Crystal	Symmetry	System	Method	Remark	Result
IGZO	P2/m, No. 10	defect pair of an Al-on-Zn substitution and a N-on-O substitution, ordered cation arrangement, most stable geometry at each charge q	hybrid DFT (HSE06)	not checked against measurements	relaxation volume in charge state 0 -4.5 Å³; slope of the defect formation energy versus biaxial strain in the (001) plane (tensile positive) for charge state 0 66 meV/%; slope of defect formation energy vs. axial tensile strain, uniaxial stress in the [100] direction, q = 0 26 meV/%
cassiterite (stannic oxide)	-	W-on-Sn substitution, ground-state configuration in each charge state	DFT (r2SCAN)	not checked against measurements	relaxation volume at charge +2, Fermi level at the top of the valence band -4.1 Å³; trace of the relaxation volume tensor for q = +2, E_F at the CBM 13.1 Å³; dE_f/dε_∥ ((001) biaxial strain, tension positive, charge state +2, E_F = E_VBM) 61 meV/%; dE_f/dε (uniaxial stress ∥ [100], tensile ε > 0, q = +2, E_F = E_VBM) 12 meV/%